Simulation summary

Task: estimate the PBE result for ZrTiSi2 [P21/m].
Answer: density of states within about 0.2 eV of the Fermi level 0.303 states/eV per atom

Task: estimate the PBE result for TiTaO4 [P-4m2, #115].
Answer: density of states within about 0.2 eV of the Fermi level 0.709 states/eV per atom, spin polarisation near the Fermi level 84.17 % and largest spin moment on one atom 0.702 μB